When WIr (P4/nmm) is calculated with PET-OMAD-S (machine-learned potential), the E_f is -0.11 eV atom⁻¹.
When LiSnNO (R3m) is calculated with SevenNet-l3i5 (machine-learned potential), the E_f is -0.88 eV atom⁻¹.